compound, functional, remark, result
gas-phase reaction WCp2H2 + HF → WCp2HF + H2, ωB97M(2)//PBE0-D3(BJ), -, "heat of reaction at 298 K (ΔH, negative if exothermic) -7.1 kJ/mol"
gas-phase dissociation GeH3(OSiMe3)⁺ → GeH3⁺ + OSiMe3, ωB97M-V//ωB97X-D3(BJ), not checked against measurements, dissociation energy (T = 0 K) 3.23 eV